Au3Mg4Sb (space group #139) / HSE12s / atomic volume 19.2 Å³/atom
YbCs2BrCl3 (space group #63) / MACE-MPA-0 (machine-learned potential) / atomic volume 38.0 Å³/atom